DFT results

When Sr₃Cu₃(PO₄)₄ (space group C2/c, no. 15) is calculated with DFT (r2SCAN), the energy offset ΔE to the next same-spin valence band is 0.00 eV.
When Rb3CePm2S6 (space group C2/m) is calculated with r2SCAN+rVV10, the energy offset ΔE to the next same-spin valence band is 1.97 eV and the ΔE to VB top of opposite spin is 1.94 eV.
When TlIrIO₆ (space group P312, no. 149) is calculated with DFT (r2SCAN), the energy offset ΔE to the next same-spin valence band is 0.20 eV.
When CsEu2Cl5 (space group I4/mcm) is calculated with r2SCAN+rVV10, the energy offset ΔE to the next same-spin valence band is 0.00 eV.
When NiP₂O₆ (space group C2/c, no. 15) is calculated with r2SCAN+U, the energy offset ΔE to the next same-spin valence band is 0.00 eV.
When NaAgNpSe₃ (space group Cmcm, no. 63) is calculated with r2SCAN+rVV10, the energy offset ΔE to the next same-spin valence band is 0.03 eV.
We ran r2SCAN+rVV10 on AuSb₂Xe₂F₁₂ (space group P1̄, no. 2) and found that its energy offset ΔE to the next same-spin valence band is 0.63 eV.
We ran r2SCAN+U on CeZr₂F₁₁ (space group Ibam, no. 72) and found that its energy offset ΔE to the next same-spin valence band is 0.00 eV.
When Na₂PbPuS₄ (space group P2/m, no. 10) is calculated with DFT (r2SCAN), the energy offset ΔE to the next same-spin valence band is 0.39 eV.
We ran DFT (r2SCAN) on Ba₅Ru₂O₉Cl₂ (space group P6₃/mmc, no. 194) and found that its energy offset ΔE to the next same-spin valence band is 0.00 eV.
When PbInPuBr₆ (space group P3̄1c, no. 163) is calculated with r2SCAN+rVV10, the energy offset ΔE to the next same-spin valence band is 0.00 eV and the ΔE to VB top of opposite spin is 0.41 eV.
We ran r2SCAN+rVV10 on Rb₂LiCmI₆ (space group Fm3̄m, no. 225) and found that its energy offset ΔE to the next same-spin valence band is 0.00 eV.